Computed values

gas-phase reaction ZnF2 + NH3 → ZnF(NH2) + HF by CCSD(T)//PBE0-D3(BJ) (remark: not checked against measurements; the saddle lies below the separated products; the reactants first form a complex; the barrier from the reactants' complex may be much higher) => enthalpy of activation, ΔH‡, at T = 298 K for a single step, with separated reactants as the zero of enthalpy -17.1 kJ/mol
breaking of the Ga-P bond in a cluster model of GaP, Ga(OH)<sub>2</sub>(H<sub>2</sub>O)-PH<sub>2</sub>, on reaction with HF in the aqueous phase, 3 extra explicit H2O, [etchant] = 1 M, incoming ligand coordinates to the metal first by B3LYP-D4/C-PCM (remark: this method missed its lab check; the metal has fewer neighbors than in many solids, so may react far more easily than its film; the metal may hold too few waters; ωB97M-V's barriers on metals are below measured ones) => increase in Gibbs energy at 25 °C across the pair of points setting the barrier in ωB97M-V 66.4 kJ/mol
B2 NiAl, Cr<sub>Al</sub> by r2SCAN (remark: not checked against measurements) => elastic dipole P, with P<sub>ij</sub> = P δ<sub>ij</sub> (positive for expansion of the host) 1.5 eV
the reaction CH3CH(CH3)NCHCO* → CH3CH(CH3)NCH* + CO* on Ni(111) by rev-vdW-DF2 (remark: this method missed its lab check) => E<sub>a</sub> from the adsorbed reactant 0.36 eV
an isolated pair of neutral K and Y atoms, lowest electronic state found, classical scattering by the repulsive part of the potential, by centre-of-mass energy by scalar-relativistic PBE0 (remark: not checked against measurements) => elastic momentum-transfer cross section Q<sub>m</sub> at 100 eV 4.41 Å², elastic momentum-transfer cross section Q<sub>m</sub> at 300 eV 2.56 Å², elastic momentum-transfer cross section Q<sub>m</sub> at 1000 eV 1.25 Å², elastic momentum-transfer cross section Q<sub>m</sub> at 3000 eV 0.599 Å²
pristine Cu(111), tetraisopropoxohafnium adsorbed on a full inhibitor layer of aniline (bound by aniline → C6H6N* + ½ H2; 5.4 per nm²), 1.48 nm² surface unit cell, gas-phase pressure of 10 Pa by transition-state theory on optB88-vdW//r2SCAN+rVV10 (remark: not checked against measurements; with estimated vibrations) => log10(θ) at adsorption-desorption equilibrium for the intact molecule, 250 °C, reactions ignored -6.3
gaseous AlH2(CH3), 10 Pa in 100 Pa of N2 by unimolecular rate theory on CCSD(T)//PBE0-D3(BJ) (remark: the same calculation in ωB97M-V missed its lab check on main-group rates) => log₁₀ of the overall single-step unimolecular decomposition rate (s⁻¹) at 100 °C -26.6, log₁₀ of the overall single-step unimolecular decomposition rate (s⁻¹) at 200 °C -18.2, log₁₀ of the overall single-step unimolecular decomposition rate (s⁻¹) at 300 °C -12.7, log₁₀ of the overall single-step unimolecular decomposition rate (s⁻¹) at 400 °C -8.8, thermal decomposition temperature, defined by k = 0.01 s⁻¹ for total one-step unimolecular decomposition 690 °C
wurtzite Al<sub>0.67</sub>Sc<sub>0.33</sub>N alloyed with Ga at 16.7% of the cation sites, (0001) film, -1% biaxial strain, one Al<sub>24</sub>Sc<sub>16</sub>Ga<sub>8</sub>N<sub>48</sub> SQS by r2SCAN+rVV10 (remark: not checked against measurements) => static relative permittivity ε<sub>r</sub> normal to c at constant strain 9.61, static relative permittivity ε<sub>r</sub> along c at constant strain 12.32
bare W(110), reaction Ru(EtCp)(dmpd) → C14H19Ru* + H* (by C-H scission; Ru(EtCp)(dmpd) = (2,4-dimethylpentadienyl)(ethylcyclopentadienyl)ruthenium), 1.13 nm² cell by rev-vdW-DF2//r2SCAN+rVV10 (remark: r2SCAN+rVV10 missed its lab check on barriers; from a constrained structure, not a true saddle) => apparent barrier (transition state vs. separated reactants) -1.69 eV
Ir(CH<sub>2</sub>CHCH<sub>2</sub>)<sub>3</sub>* + O* → Ir(CH<sub>2</sub>CHCH<sub>2</sub>)<sub>2</sub>(CH<sub>2</sub>CHCH)* + OH* on Ir(111) by r2SCAN+rVV10//rev-vdW-DF2 (remark: this method puts whole depositions too far uphill) => ΔE<sub>r</sub> (each adsorbed species calculated separately) -2.82 eV
β-Si3N4 (space group P63/m), Al on Si's site next to Si on N's site, charge +4, Cs symmetry, local vibrational mode: the 3rd highest of 3, mostly of atoms other than the defect's Al, in a phonon gap by r2SCAN (remark: may lie within the host's longitudinal optical band) => proportion of the vibrational mode's kinetic energy carried by an N neighbour 1.98 Å away from the Al of the defect (greater share of 2 such neighbours) 0.23, fraction of the mode's kinetic energy on a nearby N atom 0.16, fraction of the mode's kinetic energy on one N atom 2.02 Å from the defect Al atom 0.16, fractional contribution to the mode's kinetic energy from the smaller contributor of 2 nitrogen atoms 1.98 Å from the defect's aluminum 0.10, fraction of the mode's kinetic energy on a nearby Si atom 0.03
monoclinic (P21/c) HfO2 with Sc on 3.12% of the cation sites and H on 1.56% of the anion sites, stress-free, one quasi-random Hf31ScO63H cell by r2SCAN+rVV10 => average low-frequency dielectric constant at constant strain 17.1, smallest principal component of the clamped static dielectric tensor 14.1, intermediate principal clamped static permittivity ε^S 17.8, largest principal static relative permittivity ε^S 19.3
free-standing HfO<sub>2</sub> slab (parent phase: polar orthorhombic Pca21, orientation: (010), cation layers: 6), c as the polar axis, biaxial strain of -3%, no adsorbates by HSE06 on r2SCAN+rVV10 geometries (remark: not checked against measurements; the k-mesh can miss a band edge) => χ (bulk CBM, two-surface average) 2.62 eV
S/V_C-graphene (one S atom, single vacancy, free-standing sheet) by transition-state theory on r2SCAN+rVV10 (remark: not checked against measurements; only between two bound sites, not for getting free; rough, by a factor of ten or more; no tunnelling) => log₁₀ of the rate in s⁻¹ of crossing the membrane's permeation barrier from the landing site (T = 25 °C) -27.6, log10 of the prefactor for crossing the barrier through the sheet in s⁻¹ (from where it lands, 25 °C) 12.7, log₁₀ of the rate in s⁻¹ of crossing the membrane's permeation barrier from the landing site (T = 400 °C) -5.1, log10 of the prefactor for crossing the barrier through the sheet in s⁻¹ (from where it lands, 400 °C) 12.8
metal-insulator-metal stack of monoclinic (010) ZrO<sub>2</sub> with (001) TiN electrodes and an additional oxygen dose of 5.5 × 10¹⁴ atoms/cm², O atom (bonded to 1 Ti at 1.93 Å and 2 Zr at 2.04 to 2.17 Å; 1.9 Å into the monoclinic ZrO2(010) from the electrode's outer plane) in a stack by r2SCAN ΔSCF (remark: atoms' shifts narrowly missed their lab check; one small model of the interface; the oxide's binding energies are probably too high) => XPS binding energy of O 1s with respect to the Fermi level, calibrated to a single experimental line 530.09 eV
reaction Me-amd* → CH3NC(CH3)NCH2* + H* on Al/Co-terminated CoAl(110), Me-amd: N,N'-dimethylacetamidinate by r2SCAN+rVV10//rev-vdW-DF2 (remark: not checked against measurements; the slab's lower magnetic state isn't used) => ΔE<sub>r</sub> (each adsorbed species calculated separately) -0.49 eV